Simulation summary

compound; case; functional; remark; binding energy Eb of the hafnium 4f7/2 level with respect to the vacuum level of the surface without adsorbates (calibrated to one measured line) [eV]
(001)-oriented monoclinic HfO₂ after surface hydroxylation (7.6 × 10¹⁴ OH/cm² in bridging sites); "surface Hf atom (bonded to 6 O, and to N of the adsorbate; 1.1 Å below the adsorbate-free surface's top heavy atom) beside intact adsorbed HNMe2, θ = 0.95 nm⁻²"; r²SCAN ΔSCF on r²SCAN+rVV10 geometries; "its lab check passed, but had no case like this; its calibration, in a metal, may not carry over; less sure for a transition metal in a compound"; 21.37